the transition state of the gas-phase silylation ScCp2Cl + Si2H6 → Sc(SiH3)Cp2 + SiH3Cl (singlet path) was studied in ωB97X-D3(BJ), where its Sc-Cl distance (breaking bond) equals 2.62 Å, its Sc-Cl Mayer bond order (breaking bond) equals 0.46, its Si-Si distance (breaking bond) equals 2.58 Å, its Si-Si Mayer bond order (breaking bond) equals 0.60, its Sc-Si distance (forming bond) equals 2.66 Å and its Sc-Si Mayer bond order (forming bond) equals 0.49.
Within ωB97X-D3(BJ), the transition state of the gas-phase abstraction ScCl3 + GeH3 → ScCl2 + GeH3Cl (doublet path) is found to have a Sc-Cl distance (breaking bond) of 2.50 Å, a Sc-Cl Mayer bond order (breaking bond) of 0.48, a Ge-Cl distance (forming bond) of 2.29 Å and a Ge-Cl Mayer bond order (forming bond) of 0.67.